Computed values

We ran hybrid DFT (HSE06) on a (100) slab of orthorhombic lanthanum tin oxide (La2SnO5) (space group Pbam, #55) (9.8 Å thick film) and found that its average distance from each atom to its closest neighbor is 2.180 Å, its height difference between the highest and lowest nuclei in the film is 8.463 Å and its shortest interatomic distance d_min is 2.012 Å.
When the (111) surface of Rb2ZrBr6 (space group Fm-3m) (18.4 Å film) is calculated with hybrid DFT (HSE06), the average distance from each atom to its closest neighbor is 2.874 Å, the height difference between the highest and lowest nuclei in the film is 15.63 Å and the shortest interatomic distance d_min is 2.607 Å.
We ran DFT (PBEsol) on the (100) surface of Cu2Sb-type MnAlGe (space group P4/nmm) (9.6 Å film) and found that its average distance from each atom to its closest neighbor is 2.473 Å, its height difference between the highest and lowest nuclei in the film is 7.986 Å and its shortest interatomic distance d_min is 2.431 Å.
We ran DFT (PBEsol) on a thin (010)-oriented layer of La-Ag-In compound La6AgIn5 (parent-cubic {110} orientation, thickness of about 8 Å, with replacement of the outermost indium by aluminum) and found that its average distance from each atom to its closest neighbor is 3.260 Å, its thickness d from the bottommost to the topmost atom is 5.379 Å and its nearest-neighbor distance between a substituted site and the rest of the film is 3.247 Å.
When a thin (001)-oriented layer of Ca-Pt-Au compound Ca4PtAu (approximately 11 Å thick, indexed in the ordered unit cell, with Eu on the outermost Ca sites) is calculated with DFT (PBEsol), the average distance from each atom to its closest neighbor is 2.876 Å, the thickness d from the bottommost to the topmost atom is 9.575 Å and the nearest-neighbor distance between a substituted site and the rest of the film is 2.833 Å.
We ran hybrid DFT (HSE06) on a (100) slab of orthorhombic gallium aluminum phosphide (Ga3Al2P5) (space group Imm2, #44) (7.7 Å thick film) and found that its average distance from each atom to its closest neighbor is 2.334 Å, its height difference between the highest and lowest nuclei in the film is 6.205 Å and its shortest interatomic distance d_min is 2.320 Å.
We ran DFT (PBEsol) on a thin (11-20)-oriented layer of Ba-Sr-Cu compound BaSr2Cu (approximately 9 Å thick, indexed in the ordered unit cell, with K on the outermost Ba sites) and found that its average distance from each atom to its closest neighbor is 3.304 Å, its thickness d from the bottommost to the topmost atom is 7.371 Å and its nearest-neighbor distance between a substituted site and the rest of the film is 4.447 Å.
When a (101) slab of tetragonal Nb-Au-Zn compound NbAu2Zn3 (space group P4/mmm, #123) (5.5 Å thick film) is calculated with DFT (r2SCAN), the average distance from each atom to its closest neighbor is 2.579 Å, the height difference between the highest and lowest nuclei in the film is 4.573 Å and the shortest interatomic distance d_min is 2.489 Å.
We ran hybrid DFT (HSE06) on a (101) slab of tetragonal magnesium gallium telluride (MgGa2Te4) (space group I-42m, #121) (16.1 Å thick film) and found that its average distance from each atom to its closest neighbor is 2.618 Å, its height difference between the highest and lowest nuclei in the film is 15.14 Å and its shortest interatomic distance d_min is 2.493 Å.
When a (101) slab of tetragonal Hf-Ti-Zn compound Hf4TiZn5 (space group P4/mmm, #123) (12.6 Å thick film) is calculated with DFT (r2SCAN), the average distance from each atom to its closest neighbor is 2.775 Å, the height difference between the highest and lowest nuclei in the film is 12.00 Å and the shortest interatomic distance d_min is 2.684 Å.
When a (100) slab of tetragonal HfN2OZr (space group I4mm, #107) (4.0 Å thick film) is calculated with hybrid DFT (HSE06), the average distance from each atom to its closest neighbor is 1.976 Å, the height difference between the highest and lowest nuclei in the film is 2.018 Å and the shortest interatomic distance d_min is 1.949 Å.
When a (001) slab of tetragonal calcium copper phosphide (CaCu4P2) (space group P42/mnm, #136) (5.6 Å thick film) is calculated with DFT (r2SCAN), the average distance from each atom to its closest neighbor is 2.347 Å, the height difference between the highest and lowest nuclei in the film is 4.161 Å and the shortest interatomic distance d_min is 2.264 Å.
We ran hybrid DFT (HSE06) on the (11-20) surface of SrZnO2 (space group R-3m) (3.8 Å film) and found that its average distance from each atom to its closest neighbor is 1.897 Å, its height difference between the highest and lowest nuclei in the film is 2.125 Å and its shortest interatomic distance d_min is 1.743 Å.
We ran DFT (PBEsol) on a (100) slab of monoclinic barium uranium telluride (BaUTe4) (space group C2/m, #12) (12.3 Å thick film) and found that its average distance from each atom to its closest neighbor is 3.055 Å, its height difference between the highest and lowest nuclei in the film is 10.04 Å and its shortest interatomic distance d_min is 2.853 Å.
When a (11-20) slab of trigonal C2SiTi (space group P3m1, #156) (9.7 Å thick film) is calculated with DFT (r2SCAN), the average distance from each atom to its closest neighbor is 1.880 Å, the height difference between the highest and lowest nuclei in the film is 8.407 Å and the shortest interatomic distance d_min is 1.785 Å.
When a (10-10) slab of hexagonal strontium aluminum antimonide (Sr6AlSb2) (space group P-62m, #189) (22.4 Å thick film) is calculated with DFT (PBEsol), the average distance from each atom to its closest neighbor is 3.332 Å, the height difference between the highest and lowest nuclei in the film is 21.07 Å and the shortest interatomic distance d_min is 3.190 Å.
We ran DFT (r2SCAN) on a (010) slab of orthorhombic CuPS (space group Pnma, #62) (3.5 Å thick film) and found that its average distance from each atom to its closest neighbor is 2.113 Å, its height difference between the highest and lowest nuclei in the film is 2.310 Å and its shortest interatomic distance d_min is 2.040 Å.
We ran DFT (r2SCAN) on a (010) slab of orthorhombic Rh-Co-Cu-Al compound RhCoCuAl3 (space group Amm2, #38) (8.3 Å thick film) and found that its average distance from each atom to its closest neighbor is 2.464 Å, its height difference between the highest and lowest nuclei in the film is 6.676 Å and its shortest interatomic distance d_min is 2.390 Å.
We ran hybrid DFT (HSE06) on the (100) surface of LiZnPO4 (space group I-4) (11.8 Å film) and found that its average distance from each atom to its closest neighbor is 1.643 Å, its height difference between the highest and lowest nuclei in the film is 11.28 Å and its shortest interatomic distance d_min is 1.487 Å.
When a (11-20) slab of hexagonal cobalt molybdenum phosphide (CoMoP2) (space group P63/mmc, #194) (8.2 Å thick film) is calculated with DFT (r2SCAN), the average distance from each atom to its closest neighbor is 2.231 Å, the height difference between the highest and lowest nuclei in the film is 6.739 Å and the shortest interatomic distance d_min is 2.106 Å.
We ran DFT (r2SCAN) on the (10-10) surface of YRh2Sn (space group P63/mmc) (3.8 Å film) and found that its average distance from each atom to its closest neighbor is 2.568 Å, its height difference between the highest and lowest nuclei in the film is 2.177 Å and its shortest interatomic distance d_min is 2.543 Å.
When a (110) slab of monoclinic hafnium molybdenum carbide (Hf2Mo2C3) (space group C2/m, #12) (9.0 Å thick film) is calculated with DFT (r2SCAN), the average distance from each atom to its closest neighbor is 2.109 Å, the height difference between the highest and lowest nuclei in the film is 8.108 Å and the shortest interatomic distance d_min is 2.023 Å.
When a (001) slab of orthorhombic niobium nickel silicide (NbNiSi) (space group Pnma, #62) (10.5 Å thick film) is calculated with DFT (r2SCAN), the average distance from each atom to its closest neighbor is 2.399 Å, the height difference between the highest and lowest nuclei in the film is 9.231 Å and the shortest interatomic distance d_min is 2.262 Å.
When a (100) slab of tetragonal Ca-Zn-Al compound CaZn2Al2 (space group I4/mmm, #139) (8.2 Å thick film) is calculated with DFT (r2SCAN), the average distance from each atom to its closest neighbor is 2.645 Å, the height difference between the highest and lowest nuclei in the film is 6.357 Å and the shortest interatomic distance d_min is 2.439 Å.